At the r2SCAN meta-GGA level, Ti₃MnRh₂Al₃ (P-62m) shows an elastic tensor component C11 of 292 GPa, an elastic tensor component C12 of 139 GPa, an elastic tensor component C13 of 96.9 GPa, an elastic tensor component C33 of 269 GPa and an elastic tensor component C44 of 60.3 GPa.
According to r2SCAN meta-GGA, Ti₄NiRu₃ (Pmmm) has an elastic tensor component C44 of 97.2 GPa, an elastic tensor component C55 of 89.2 GPa and an elastic tensor component C66 of 91.1 GPa.
According to r2SCAN meta-GGA, TaIrGa (P-62m) has an elastic tensor component C11 of 412 GPa, an elastic tensor component C12 of 199 GPa, an elastic tensor component C13 of 145 GPa, an elastic tensor component C33 of 383 GPa and an elastic tensor component C44 of 104 GPa.
At the r2SCAN meta-GGA level, YCoS₃ (Pnma) shows an elastic tensor component C11 of 106 GPa, an elastic tensor component C12 of 61.5 GPa, an elastic tensor component C13 of 94.4 GPa, an elastic tensor component C22 of 236 GPa, an elastic tensor component C23 of 58.3 GPa and an elastic tensor component C33 of 178 GPa.
According to r²SCAN+U, Co(SO4)F (P-1) has an elastic tensor component C45 of -24.1 GPa, an elastic tensor component C46 of -1.1 GPa and an elastic tensor component C56 of 4.4 GPa.
At the r2SCAN meta-GGA level, Sm₂Mn₃Sb₄S₁₂ (P-1) shows an elastic tensor component C45 of -4.5 GPa, an elastic tensor component C46 of -2.5 GPa and an elastic tensor component C56 of 0.7 GPa.
At the r2SCAN meta-GGA level, DyPt₈P₂ (C2/m) shows an elastic tensor component C44 of 56.3 GPa, an elastic tensor component C55 of 60.7 GPa, an elastic tensor component C66 of 69.5 GPa, an elastic tensor component C15 of 0.0 GPa, an elastic tensor component C25 of -10.3 GPa and an elastic tensor component C35 of 13.2 GPa.
According to r²SCAN+rVV10, C₂H₆N₄O₄PRb (Fdd2) has an elastic tensor component C44 of 11.8 GPa, an elastic tensor component C55 of 13.5 GPa and an elastic tensor component C66 of 24.7 GPa.